Q: What does r²SCAN+rVV10 give for the (101) face of Fe4Rh5Cu intermetallic (space group P4/mmm, tetragonal) (film thickness 5.8 Å)?
A: The magnetic moment per atom is 1.93 μB per atom.